- hexagonal titanium arsenide in #187, (0001) in-plane biaxial strain of -3%: HSE06 hybrid DFT lowest zone-center optical phonon frequency (negative if imaginary) 264.9 cm-1